{"compound": "gold antimonide Au₃Sb₂", "space_group": "Ibam", "system": "(010) surface plane, 5.7 Å thick layer", "method": "DFT-HSE06", "vacuum work function [eV]": 4.65}